PBEsol ΔSCF on HSE06 geometries gives an As atom (bonded to 1 Ga at 2.48 Å, 1 In at 2.69 Å and 1 Al at 2.73 Å; 2.3 Å from the defect's centre; 0.8 Å into the In0.5Ga0.5As from the interface) at an As dangling bond (backed by one Al, one Ga and one In) with added OH (charge -1; spin moment 1 μB; 0.1 Å into the In0.5Ga0.5As from the interface) in a stack of overlayer of Al₂O₃ on (001)-oriented In₀.₅Ga₀.₅As terminated by arsenic atoms (remark: atoms' shifts narrowly missed their lab check; one small model of the interface; the alloy is an ordered stand-in; the passivant doesn't stay bonded at the defect; the defect has rebonded away from its first site) an initial-state As 3d CLS vs. the mean line of the defect-free In₀.₅Ga₀.₅As interior of -0.06 eV and a screening part of ΔBE(As 3d) vs. avg. BE inside defect-free In₀.₅Ga₀.₅As of -0.26 eV.